{"formula": "BeB2CN4(102) surface", "sg": "I-42m", "xc": "r²SCAN", "specific surface energy [J/m2]": 2.54}
{"formula": "Zn3Ni3Ge4(211) surface", "sg": "Im-3m", "case": "non-spin-polarized", "xc": "r²SCAN", "specific surface energy [J/m2]": 1.12}
{"formula": "MgCu2O4(103) surface", "sg": "I4_1/amd", "xc": "r²SCAN+U", "specific surface energy [J/m2]": 1.09}
{"formula": "AlCsSeS(110) surface", "sg": "P2_1/c", "xc": "r²SCAN", "specific surface energy [J/m2]": 0.14}
{"formula": "VTiC2(100) surface", "sg": "I4_1/amd", "xc": "GGA-PBEsol", "specific surface energy [J/m2]": 1.63}
{"formula": "PdCuTe2(02-21) surface", "sg": "P-3m1", "xc": "GGA-PBEsol", "specific surface energy [J/m2]": 0.53}
{"formula": "SnLaPb2NaSe5(100) surface", "sg": "P1", "xc": "r²SCAN", "specific surface energy [J/m2]": 0.27}
{"formula": "YInSe2", "sg": "R-3m", "case": "(0001) surface", "xc": "r²SCAN+rVV10", "specific surface energy [J/m2]": 0.23}